| compound | space group | system | functional | remark | result |
|---|---|---|---|---|---|
| BN | P63mc | hexagonal wurtzite, shear plane (0001), shear direction [1-100], cell otherwise free to deform | DFT (r2SCAN) | past the first instability in r2SCAN | lowest phonon frequency (over a small supercell's wavevectors without the translations, negative if imaginary, at 28% shear strain) 4.63 THz |
| RuSi | Pm-3m | under equibiaxial tensile strain in the (100) plane, relaxed along the normal | DFT (r2SCAN) | - | lowest phonon frequency (over a small supercell's wavevectors without the translations, negative if imaginary, at 4% biaxial strain) 2.34 THz; lowest phonon frequency (over a small supercell's wavevectors without the translations, negative if imaginary, at 6% biaxial strain) 1.32 THz |
| BaSnO3 | Pm-3m | cubic perovskite, ideal tensile test along [111], cell free to relax under zero stress in the other components | DFT (r2SCAN) | past the first instability in r2SCAN | lowest phonon frequency (over a small supercell's wavevectors without the translations, negative if imaginary, at 12.5% tensile strain) -3.22 THz; lowest phonon frequency (over a small supercell's wavevectors without the translations, negative if imaginary, at 20% tensile strain) -5.75 THz; lowest phonon frequency (over a small supercell's wavevectors without the translations, negative if imaginary, at 30% tensile strain) -10.32 THz |
| Ru | Fm-3m | relaxed shear on the (111) plane in the [11-2] direction at a fixed hydrostatic pressure of −2 GPa, stress and strain measured from equilibrium at that pressure | DFT (r2SCAN) | - | lowest phonon frequency (over a small supercell's wavevectors without the translations, negative if imaginary, at 7% shear strain) 2.20 THz |
| SiC | F-43m | under a constant hydrostatic tension of 2 GPa, in tension along [100], other stresses relaxed, stress and strain counted from the hydrostatic state | DFT (r2SCAN) | - | lowest phonon frequency (over a small supercell's wavevectors without the translations, negative if imaginary, at 30% tensile strain) 5.13 THz |
| Ni2Al3 | P-3m1 | D5₁₃ structure, (11-20)[0001] shear, all other stress components relaxed | DFT (r2SCAN) | the indices depend on the axes' setting, which may be turned 180° about c from the usual one | lowest phonon frequency (over a small supercell's wavevectors without the translations, negative if imaginary, at 17.5% shear strain) 3.12 THz |
| IrO2 | P42/mnm | rutile-type, (010)[001] shear, all other stress components relaxed | DFT (r2SCAN) | run without spin, though a magnetic state lies lower at the highest stress | lowest phonon frequency (over a small supercell's wavevectors without the translations, negative if imaginary, at 38.5% shear strain) 2.38 THz |
| BP | F-43m | under (111)[-1-12] shear, all other stress components relaxed | DFT (r2SCAN) | - | lowest phonon frequency (over a small supercell's wavevectors without the translations, negative if imaginary, at 24.5% shear strain) 6.36 THz |